We ran PBEsol on CuLaMgAsP in No. 8 and found that its harmonic mean of the directional hole effective masses is 0.358 m0 and its mixing energy relative to MgLaCuP<sub>2</sub> and MgLaCuAs<sub>2</sub> in the P3m1 structure is 4.668 meV/atom.

We ran rev-vdW-DF2 on a two-dimensional crystal of InLuI<sub>6</sub> in No. 5 (1 layer) and found that its harmonic mean of the directional hole effective masses is 0.568 m0.

When Cs2Rb4Au6SbAs3 in Pm is calculated with AM05, the harmonic mean of the directional hole effective masses is 0.630 m0 and the mixing energy relative to CsRb<sub>2</sub>Au<sub>3</sub>Sb<sub>2</sub> and CsRb<sub>2</sub>Au<sub>3</sub>As<sub>2</sub> in the R-3m structure is 1.649 meV/atom.

When Zn<sub>3</sub>SiGe<sub>2</sub>P<sub>6</sub> in No. 5 is calculated with r2SCAN-L, the harmonic mean of the directional hole effective masses is 0.237 m0.

We ran rVV10 on a two-dimensional crystal of CuS<sub>2</sub>C<sub>2</sub>O<sub>6</sub>F<sub>6</sub> in No. 2 (2 layers) and found that its harmonic mean of the directional hole effective masses is 2.706 m0 and its largest single-site spin moment (m<sub>max</sub>) is 0.679 μB.

We ran PBEsol on SnGeTe<sub>2</sub>S<sub>2</sub> in No. 5 and found that its harmonic mean of the directional hole effective masses is 0.784 m0 and its mixing energy relative to SnGeS<sub>4</sub> and SnGeTe<sub>4</sub> in the I-4 structure is 14.55 meV/atom.

When NiSrBaH<sub>4</sub> in No. 63 is calculated with vdW-DF3-opt2 (remark: doubtful), the harmonic mean of the directional hole effective masses is 1.172 m0.

We ran PBEsol on AlLuH<sub>4</sub>F<sub>2</sub> in No. 139 (remark: doubtful) and found that its harmonic mean of the directional hole effective masses is 0.653 m0.

We ran r²SCAN on Cd<sub>2</sub>Ag<sub>3</sub>CuSi<sub>2</sub>S<sub>4</sub>Te<sub>4</sub> in No. 5 and found that its harmonic mean of the directional hole effective masses is 0.517 m0 and its mixing energy relative to Cu<sub>2</sub>CdSiS<sub>2</sub>Te<sub>2</sub> and Ag<sub>2</sub>CdSiS<sub>2</sub>Te<sub>2</sub> in the Fmm2 structure is 3.767 meV/atom.

When ZrCs<sub>2</sub>Cl<sub>4</sub>Br<sub>2</sub> in No. 12 is calculated with r²SCAN (remark: doubtful), the harmonic mean of the directional hole effective masses is 2.925 m0.

When V<sub>2</sub>AgLi<sub>5</sub>S<sub>6</sub>Se<sub>2</sub> in No. 8 is calculated with HSE06, the harmonic mean of the directional hole effective masses is 1.527 m0 and the median of the optical transition energies is 5.914 eV.

When a two-dimensional structure of Ga3TeSeS in Cm (2-layer slab) is calculated with LDA, the harmonic mean of the directional hole effective masses is 0.211 m0.

We ran PBEsol on NaLi3N12 in C2/m (remark: doubtful: the cell isn't fully relaxed) and found that its harmonic mean of the directional hole effective masses is 2.025 m0 and its mixing energy relative to LiN<sub>3</sub> and NaN<sub>3</sub> in the C2/m structure is 11.97 meV/atom.

We ran HSE06+D3(BJ) on Au<sub>2</sub>SnF<sub>8</sub> in No. 2 (remark: doubtful) and found that its harmonic mean of the directional hole effective masses is 5.171 m0.

When Tl<sub>2</sub>CaBr<sub>4</sub> in No. 12 is calculated with PBEsol, the harmonic mean of the directional hole effective masses is 1.025 m0, the shear modulus (VRH average) is 7.72 GPa, the isotropic Young's modulus in the Voigt–Reuss–Hill (VRH) scheme is 19.31 GPa, the Voigt-Reuss-Hill Poisson ratio ν<sub>VRH</sub> is 0.251 and the polycrystalline P-wave velocity is 2.057 km s⁻¹.

When LaNaCs<sub>2</sub>Br<sub>5</sub>Cl in No. 107 is calculated with PBEsol (remark: doubtful), the harmonic mean of the directional hole effective masses is 1.430 m0.

When Li<sub>8</sub>O<sub>2</sub>BrCl<sub>3</sub> in No. 38 is calculated with r²SCAN (remark: doubtful), the harmonic mean of the directional hole effective masses is 1.992 m0.

We ran r2SCAN+rVV10 on Al<sub>2</sub>Ga<sub>3</sub>InN<sub>6</sub> in No. 157 and found that its harmonic mean of the directional hole effective masses is 0.530 m0.

We ran rVV10 on a two-dimensional crystal of tin sesquioxide in No. 12 (1 layer) and found that its harmonic mean of the directional hole effective masses is 1.127 m0.

We ran LDA on Al<sub>2</sub>BP<sub>2</sub>As in No. 156 and found that its harmonic mean of the directional hole effective masses is 0.275 m0.

We ran LDA on CdPb<sub>2</sub>S<sub>3</sub> in No. 71 and found that its harmonic mean of the directional hole effective masses is 0.253 m0.

When GaIn<sub>2</sub>P<sub>2</sub>Sb in No. 44 is calculated with PBEsol, the harmonic mean of the directional hole effective masses is 0.064 m0, the shear modulus (VRH average) is 32.32 GPa, the isotropic Young's modulus in the Voigt–Reuss–Hill (VRH) scheme is 82.55 GPa, the Voigt-Reuss-Hill Poisson ratio ν<sub>VRH</sub> is 0.277 and the calculated Vickers hardness (empirical relation) is 4.880 GPa.

We ran PBEsol on K2AsOF5 in I4mm (remark: doubtful) and found that its harmonic mean of the directional hole effective masses is 3.661 m0.

When BiSeI in P21/m is calculated with TASK, the harmonic mean of the directional hole effective masses is 1.647 m0.

When CdSbI in No. 11 is calculated with r2SCAN+D3(BJ), the harmonic mean of the directional hole effective masses is 0.228 m0.

We ran PBEsol on SrRhO6At in P312 (remark: doubtful) and found that its harmonic mean of the directional hole effective masses is 1.377 m0.

When SnPb<sub>5</sub>Se<sub>6</sub> in No. 38 is calculated with r2SCAN+rVV10 (remark: doubtful), the harmonic mean of the directional hole effective masses is 0.230 m0.

We ran LDA on MnTl<sub>2</sub>GeCl<sub>6</sub> in No. 148 (remark: not the ground state) and found that its harmonic mean of the directional hole effective masses is 0.458 m0 and its largest single-site spin moment (m<sub>max</sub>) is 4.652 μB.

When Ca<sub>2</sub>MgAsBi in No. 36 is calculated with PBEsol, the harmonic mean of the directional hole effective masses is 0.331 m0.

We ran BEEF-vdW on La<sub>4</sub>H<sub>8</sub>Br<sub>3</sub>Cl in No. 6 and found that its harmonic mean of the directional hole effective masses is 0.702 m0 and its mixing energy relative to LaH<sub>2</sub>Br and LaH<sub>2</sub>Cl in the R-3m structure is 0.585 meV/atom.

We ran PBEsol on Sn<sub>4</sub>Ca<sub>4</sub>SrBa<sub>3</sub> in No. 6 (remark: doubtful: the gap is so narrow that the bands may be inverted) and found that its harmonic mean of the directional hole effective masses is 0.411 m0.

We ran TASK on SrBaLi<sub>2</sub>Sb<sub>2</sub> in No. 164 and found that its harmonic mean of the directional hole effective masses is 0.300 m0.